Cr2HfZrN4 (R3m), substitutional C impurity at the N site (site 4 of 8), doped with 4.17% carbon by PBEsol → average DOS within approximately ±0.4 eV of the Fermi level 0.375 states/eV per atom, spin polarization P close to the Fermi level 2.53 %, total magnetic moment per cell 25.02 Bohr magnetons, maximum spin magnetic moment on a single atom 2.027 Bohr magnetons
TaW2S6 (Cm) by r2SCAN+D3(BJ) (remark: doubtful: the average over energy may be far from the value at the Fermi level itself, and can even change the other way) → average DOS within approximately ±0.4 eV of the Fermi level 0.262 states/eV per atom
Ti5Se4 (I4/m) by BEEF-vdW → average DOS within approximately ±0.4 eV of the Fermi level 0.801 states/eV per atom
Cs3Bi2 (C2/c), substitutional Sn impurity at the Bi site, doped with 25% tin by r2SCAN → average DOS within approximately ±0.4 eV of the Fermi level 0.842 states/eV per atom